Formula, System, Functional, Remark, "ΔEB(O 1s, initial state) with respect to the pristine-film O average [eV]", Defect-induced initial-state shift in the O 1s binding energy of the same atom [eV]
low-density amorphous InGaZnO4 (5.24 g/cm³), "O atom (bonded to 1 In, 1 Ga and 1 Zn; 3.20 Å from the defect) at interstitial H (charge +1; as a hydroxyl; nearest metals Zn at 2.7 Å, Zn at 2.7 Å, Zn at 2.7 Å, Zn at 3.5 Å and In at 3.8 Å)", r2SCAN, "not checked against measurements; a learned potential made the glass; without the cell's charged background, about 0.2 eV higher per unit of positive charge; with the core hole its sign may differ", 0.03, 0.11